## rock-salt HfN in Fm-3m
PET-MAD (a learned potential that was trained on r2SCAN), at its own relaxed structure and not DFT's results
formation energy: -1.88 eV per atom
measured: formation enthalpy = -369.4 kJ/mol (NaCl type)